Computed values

Calculations on Ge on Al's site next to Zr on Al's site in wurtzite AlN in P63mc (in its lowest form at each charge) with DD-r2SCAN (remark: the pair may not be bound; not checked against measurements) yield a min eig(P_ij), elastic dipole tensor, q = +2, E_F − E_VBM = 0 (positive for expansion) of 7.3 eV, an intermediate principal value of the elastic dipole tensor (positive = expansive) for charge state +2, Fermi level at the VBM of 9.1 eV and a largest principal elastic dipole component, q = +2, Fermi level referenced to and set at the VBM (positive sign for lattice dilation) of 20.5 eV.